Computed values

Formula & Space group & Functional & Result \\
\hline
thenardite (Na2SO4) & Fddd & r²SCAN & elongation ratio of the Wulff shape 1.15; equilibrium morphology flatness 1.24; Wulff area fraction of the main facet family 70 %; weighted surface energy γ̄ (Wulff shape) 0.38 J m-2; energy of formation of a 5 nm nanocrystal -1.930 eV/atom; Wadell sphericity of the Wulff polyhedron 0.897 \\
Ti2Sn3O10 (010) surface & Cmm2, No. 35 & r²SCAN & H adsorption energy at an anion site -1.07 eV \\
Sc2Pd3Ag3 & P63/mmc, No. 194 & r²SCAN & theoretical electronic band gap 0.00 eV \\
Hf2NbSi2 & P4/mbm & r²SCAN & E_form -0.86 eV/atom \\
NaCuZrSe3 & Pnma, No. 62 & r²SCAN, from the elastic constants & polycrystalline longitudinal sound velocity 3.47 km s⁻¹; vt (polycrystal) 1.86 km s⁻¹; Debye temperature θD calculated from elastic constants 206 K \\
Zr3NbC4 & R-3m, No. 166 & r²SCAN & ρ_calc 6.85 g/cm3; decomposition energy (negative if stable) 7 meV/atom; cohesive energy Ec 7.67 eV/atom; D(EF) 0.25 per eV per atom \\
In2BiAs & I-42d, No. 122 & HSE06+D3 & magnetic moment 0.00 μB/atom \\
Tb2ZrAl9 & P4/mmm, No. 123 & r²SCAN & ρ_calc 4.91 g/cm3; decomposition energy (negative if stable) 27 meV/atom; D(EF) 0.23 per eV per atom \\